Simulation summary

C16 FeZr2, neutral Fe vacancy, 24 atoms/cell by DFT-LDA => mean density of states in a window of roughly ±0.4 eV centred on EF 1.182 states/eV per atom
PbSi5 (space group P3m1), (11-20) face, thickness t = 8.0 Å by DFT (PBEsol) => ionization energy 4.9 eV
ordered Sn0.5Ge0.5 (space group F-43m), neutral Sn vacancy, 32-atom simulation cell, Sn-rich chemical potentials by DFT (PBEsol) => E_f 2.5 eV
ordered Hf0.5Ti0.5NBr0.25Cl0.75 (space group Pm) by optB88-vdW => formation energy -2.0 eV per atom